DFT results

LAK run on monoclinic NaZn2BO3F2 (No. 5), pressurized to 5 GPa (remark: doubtful: it includes the strain energy of another functional's geometry) finished: relative enthalpy ΔH vs. the R32 polymorph = -95.24 meV per atom